- CaYCu₂Ge₂ in P3̄m1, (112̄0) face, 4.2 Å thick layer: WC density of states within about 0.2 eV of the Fermi level 0.568 states/eV per atom
- BaLa₂Co in P3̄m1, (101̄0) face, 10.5 Å thick layer: r2SCAN+rVV10 work function 2.44 eV
- ZrRhCuIn, (110) film, about 9 Å thick, with Au for the outermost Cu: HSE12+SOC density of states within about 0.2 eV of the Fermi level 0.452 states/eV per atom
- NaRhSe₂ in R3̄m, neutral antisite rhodium on the selenium sublattice (Rh_Se), vs. pure elements, 28 atoms/cell: MACE-MPA-0 (machine-learned potential) formation energy 3.10 eV
- Ta4Mo3 in R-3m, (0001) surface, 19.6 Å film: GGA-PBEsol density of states within about 0.2 eV of the Fermi level 0.749 states/eV per atom
- ordered Hf₀.₅Ti₁.₅CN in P4mm, (110) face, 10.9 Å thick layer: MS1 work function 3.08 eV
- WZnAl₂ in I4̄m2: PET-MAD-S 1.6 (machine-learned potential) elastic constant C44 102.2 GPa, Poisson's ratio (Hill average) 0.234, longitudinal speed of sound in a polycrystal 5.833 km/s, transverse speed of sound in a polycrystal 3.438 km/s, elastic Debye temperature 464.6 K
- Y₃GeTe₂ in Immm, (100) face, 4.2 Å thick layer: HISS density of states within about 0.2 eV of the Fermi level 0.537 states/eV per atom
- IrIn in C2/m, (100) surface, 12.0 Å film: HSE (remark: doubtful: it includes the strain energy of another functional's geometry) surface energy 1.62 J/m²
- YIrGe in Pnma, neutral missing germanium atom (V_Ge), supercell size: 24 atoms: r²SCAN mean outward shift of the defect site's first shell of neighbours 0.185 Å, largest shift of a host atom 0.241 Å
- ordered In₀.₈₇₅Ga₀.₁₂₅As in Cm: r²SCAN lattice constant a 14.83 Å, lattice constant b 8.564 Å, lattice constant c 7.408 Å, β of the conventional cell 109.5 °
- YAuSi in P31m, lithium on the gold site (Li_Au), on 1 of 9 sublattice sites: HSE03 density of states within about 0.4 eV of the Fermi level 0.150 states/eV per atom